## ScGeBiTe₄, nanosheet, both in-plane lattice constants changed by +0.5%
HSEsol results
remark: doubtful
electron affinity (EA): 5.03 eV

## T′-La2CuO4 (I4/mmm), +5.4% shear strain between [001] and [110]
r2SCAN meta-GGA results
calculated Eg: 0.00 eV

## Pb₃Nb₂HfO₉ (#164)
DFT (PBEsol) results
elastic modulus C33: 210.5 GPa
elastic modulus C44: 89.76 GPa
Poisson's ratio (Voigt–Reuss–Hill average): 0.378
longitudinal wave speed cL in a polycrystal: 5.196 km s⁻¹
shear sound speed (polycrystalline): 2.300 km s⁻¹
θD from the mean sound velocity: 325.0 K

## Hg2NCl (P63/mmc)
DSH+SOC results
calculated lowest direct band-gap energy E_dir: 3.724 eV

## Na₃AlF₆ (#139), at 10 gigapascals
HSE06 hybrid DFT results
electron effective mass m*: 0.61 m_0

## Ti₃Se₅ (#15)
WC results
ΔHf: -1.18 eV atom⁻¹

## C₃₂H₁₆O₆ (#14), at 1 gigapascals
M06-SX results
calculated Eg: 1.72 eV

## Ca₃YNP₂ (#71), +1.5% uniaxial deformation along [001], cell otherwise fixed
r2SCAN meta-GGA results
harmonic mean of the directional hole effective masses: 0.311 m_0
total energy per atom referenced to zero strain: 2.055 meV per atom
uniaxial stress (tension positive): 2.075 GPa

## WMo₈ (#139)
EAM (force field) results
elastic modulus C44: 117.6 GPa
Poisson's ratio (Voigt–Reuss–Hill average): 0.300
longitudinal wave speed cL in a polycrystal: 6.296 km s⁻¹
shear sound speed (polycrystalline): 3.367 km s⁻¹
θD from the mean sound velocity: 447.3 K

## MgHg₃S₄ (#12)
PET-OMAD-S (machine-learned potential) results
ΔHf: -0.41 eV atom⁻¹

## Mg₂SeS (#115), -3% uniaxial deformation along [100], cell otherwise fixed
DFT (PBEsol) results
calculated Eg: 2.67 eV

## HHgOF (#31), at the lattice parameters of HCdOF
HSE06 hybrid DFT results
calculated lowest direct band-gap energy E_dir: 1.730 eV

## FeCoSi (#62), +2.4% biaxial strain in (010), no Poisson relaxation
HSE06 hybrid DFT results
calculated Eg: 0.00 eV

## Ag₂HgGeSe₂Te₂ (#1)
r2SCAN meta-GGA results
ρ: 6.362 g/cc
mean distance to the closest neighbouring atom: 2.534 angstrom
lattice parameter along the a axis: 7.219 angstrom
lattice parameter b: 7.275 angstrom
lattice constant c: 9.157 angstrom

## CsCdP₃O₆ (#146)
r2SCAN meta-GGA results
volume per atom: 17.5 Å3/atom

## NaGaCr₂O₈ (#12), +1.2% (100) biaxial strain
r²SCAN0 results
calculated lowest direct band-gap energy E_dir: 4.592 eV